First-principles data

Na2LiSb in F-43m by hybrid DFT (HSE06) -> formation energy -0.6 eV/atom
Hf2PtCu in Fm-3m by DFT (r2SCAN) -> formation energy -0.6 eV/atom
U4O9 in Pm-3m by r2SCAN+U -> formation energy -3.4 eV/atom [experiment: U4O9 (phase not stated): formation enthalpy = -4510.4 kJ/mol (298 K)]
LiGd2MoO6 in P-1 by DFT (r2SCAN) -> formation energy -3.0 eV/atom
W3CoB4 in Pmm2 by DFT (r2SCAN) -> formation energy -0.3 eV/atom
AgMnF3 in Fddd by r2SCAN+U -> formation energy -2.2 eV/atom
sodium ferrite in I-4 by r2SCAN+U -> formation energy -1.7 eV/atom [experiment: NaFeO2 (phase not stated): formation enthalpy = -706.1 kJ/mol (298.15 K)]
TaVN3 in Cmcm by DFT (r2SCAN) -> formation energy -1.1 eV/atom